Computed values

VCrB2 [No. 38] (under an applied pressure of 5 GPa) was studied in PBEsol, where its volume per atom equals 8 Å3/atom.
Within RPA@r2SCAN, half-Heusler HfPtPb [F-43m] is found to have a heat of formation of -0.7 eV/atom.
Within PET-OMat-S (machine-learned potential), SrCaO2 [R-3m] is found to have a lowest zone-center optical phonon frequency (negative if imaginary) of 130.8 cm-1, a lattice thermal conductivity at 300 K, averaged over x, y and z of 6.724 W/(m·K), a lattice thermal conductivity perpendicular to the c axis at 300 K of 6.770 W/(m·K), a lattice contribution to the c-axis thermal conductivity at 300 K of 6.631 W/(m·K) and a directionally averaged lattice thermal conductivity at 300 K without isotope scattering of 6.755 W/(m·K).
Within OFR2, NaScTe2 [R-3m] is found to have a hole effective mass (harmonic mean over directions) of 0.300 m0.